Computed values

monoclinic La2AuSi2 (C2/m) was studied in r²SCAN, where its formation energy equals -0.86 eV atom⁻¹. Within r2SCAN+U+rVV10, CsBiCuBr6 (P1) is found to have a formation energy of -0.96 eV atom⁻¹. Within r²SCAN, monoclinic CaCuGe2O6 (P21/c) is found to have a formation energy of -1.94 eV atom⁻¹. MgCr4S8 (R-3m) was studied in r²SCAN, where its formation energy equals -0.98 eV atom⁻¹.